Simulation summary

Formula & Symmetry & System & measured & Functional & Remark & Computed band gap [eV] \\
\hline
Ba2ZnSn & P21/m & (010) surface, 12.0 Å film & - & r²SCAN & doubtful: the gap is so narrow that the bands may be crossed or inverted & 0.14 \\
ZrPd$_6$Au$_2$ (100) surface & #12 & 16.8 Å thick film & - & HISS & - & 0.00 \\
TiWCu & - & (100)-oriented film, thickness ≈ 8 Å, indices referred to the ordered cell, Ag substituted for the outermost Cu & - & HSE & - & 0.00 \\
Zr$_2$TiAl$_3$ (10$\bar{1}$0) surface & #194 & 14.0 Å thick film & - & GGA-PBEsol & - & 0.00 \\
Au$_8$Ag$_3$Ga$_2$ (110) surface & #65 & 7.0 Å thick film & - & GGA-PBEsol & - & 0.00 \\
Ti2InS & R3m & - & - & r²SCAN & - & 0.00 \\
ZrTi$_2$Ni$_9$ (0001) surface & #166 & 18.7 Å thick film & - & HSE & - & 0.00 \\
RbSnCl$_2$I (001) surface & #11 & 8.2 Å thick film & - & HSE & - & 3.03 \\
CsTlZn2Sb2 & P-3m1 & (11-20) surface, 4.5 Å film & - & HISS & - & 1.54 \\
KPtF6 & R-3 & (11-20) surface, 3.7 Å film & - & N12 & - & 0.00 \\
HfS$_2$ & #166 & two-dimensional structure, 3 monolayers & bulk HfS2 (C6): band gap = 1.96 eV (indirect) & HSE06+D3 & - & 1.97 \\
Sc$_2$TiO$_5$ (001) surface & #63 & 5.0 Å thick film & - & r2SCAN+D3(BJ) & - & 3.60 \\
Hf4TeSe3H4I4 & R3m & - & - & HSE06+D3 & - & 2.35 \\
Ba3Sr3ZrO8 & C2/m & - & - & GW (G₀W₀@HSE06) & - & 4.80 \\
Sc4PdNi2Zn & R-3m & - & - & HSE & - & 0.00 \\
ordered Cd$_{0.5}$Zn$_{0.5}$Si$_{0.5}$Ge$_{0.5}$As$_2$ & #82 & - & - & GGA-PBEsol & - & 0.46 \\
ZrHg & #123 & - & - & rSCAN & - & 0.00 \\
BiSb5Se9 & Cm & - & - & HSE06+D3 & - & 0.51 \\
MgLaRu (10$\bar{1}$0) surface & #189 & 12.5 Å thick film & - & MGGAC & - & 0.00 \\
Au$_3$Cu$_7$ & #12 & - & - & HSEsol & - & 0.00 \\
Ba$_2$CdAsP & #46 & - & - & HSE & - & 1.37 \\
K$_2$Pt (111) surface & #225 & 8.6 Å thick film & - & HISS & - & 2.16 \\
Sr$_3$CoC$_3$PN$_2$ & #6 & - & - & evGW0@PBEsol & - & 1.60 \\
ordered Mg$_{0.25}$Zn$_{0.75}$WN$_2$ & #12 & - & - & evGW0@r2SCAN & - & 0.94 \\
ordered InTe$_{0.5}$Se$_{0.5}$ & #164 & two-dimensional structure, 2 monolayers & - & GW (G₀W₀@r2SCAN) & - & 1.99 \\
Au2Rh2Ge2Se5S3 & Cm & - & - & HSE12s & - & 0.88 \\
LaSc$_3$Al$_4$O$_{12}$ & #229 & - & - & HSE & - & 3.15 \\
MnAu$_2$Zn (110) surface & #225 & 4.4 Å thick film & - & PBEsol+DMFT & - & 0.00 \\
Rh$_2$Ga$_2$Ge (10$\bar{1}$0) surface & #164 & 7.2 Å thick film & - & HSE & - & 0.00 \\
Ba$_4$Ru$_4$AsP$_3$F$_4$ & #107 & - & - & GGA-PBEsol & - & 0.00 \\
ZrHgS$_2$ (11$\bar{2}$0) surface & #166 & 3.6 Å thick film & - & BLYP & - & 0.75 \\
NbMnAs (10$\bar{1}$0) surface & #189 & 22.3 Å thick film & - & HSE12s & not the ground state & 0.00 \\